gaseous Ir(triaz)3, triaz: 1,3-diisopropyltriazenido; PBE0-D3(BJ); magnitude of the dipole moment 0.37 D; ε_HOMO -5.33 eV; computed HOMO–LUMO gap 4.93 eV; vibrational zero-point energy 1623.0 kJ/mol; molar entropy under standard conditions of pressure, 298 K 862 J/(mol K); harmonic IR peak position of the most intense band 1416 cm-1